{"compound": "Si_Hf defect near the interface between amorphous HfO2 and the amorphous InGaZn4O7 beneath it", "system": "2.5 Å into the amorphous HfO2 from interface 1, at a site bonded to 7 O, Fermi level at the VBM of amorphous InGaZn4O7, against Si and hcp Hf", "method": "r2SCAN meta-GGA", "remark": "one site in one model; includes a wider rearrangement of the stack; not converged with the cell's size; not checked against measurements", "ΔH_f (q = +2) [eV]": 1.81, "ΔH_f (q = +1) [eV]": 2.53, "ΔH_f (q = 0) [eV]": 3.08}
{"compound": "Si diffusion along the Σ7(321)[-111] STGB in fcc Ir", "method": "RPBE", "remark": "the same calculation in r2SCAN missed its lab check", "activation energy for diffusion along [-111] (including any defect formation energy) [eV]": 2.17, "activation energy for diffusion along [1-45] (including any defect formation energy) [eV]": 2.30, "minimum activation energy over directions, referenced to bulk diffusion [eV]": -0.81, "Q_gb,min − Q_bulk + E_seg [eV]": -1.71}
{"compound": "H2O* + I* -> HI* + OH* on Al/Cu-terminated θ CuAl2 (101)", "method": "RPBE//rev-vdW-DF2", "barrier height from the separately adsorbed reactants [eV]": 0.85}
{"compound": "reaction Ni(iPr-dad)2* → Ni(iPr-dad)* + iPr-dad* on Ni/Si-terminated NiSi(111) precovered with 3.9 Cl per nm²", "system": "1.54 nm² cell, iPr-dad: 1,4-diisopropyl-1,4-diazabutadiene", "method": "rev-vdW-DF2", "remark": "this method missed its lab check on clean surfaces' barriers; the search may have missed a lower arrangement of the layer; the clean surface's value is doubtful; it binds differently on the clean surface", "transition-state energy relative to that on the clean surface, both referenced to the gas phase [eV]": 1.94}